DFT results

| formula | space group | system | functional | computed electronic band gap [eV] |
|---|---|---|---|---|
| tetragonal Fe6PtNi | P4/mmm, No. 123 | +1.5% uniaxial strain along [110] | GGA-PBEsol | 0.0 |